Simulation summary

With r2SCAN, we obtain for Sn$_{4}$InCa$_{5}$ (space group #123) a resistivity × MFP, worst axis of 81.4 ×10⁻¹⁶ Ω m².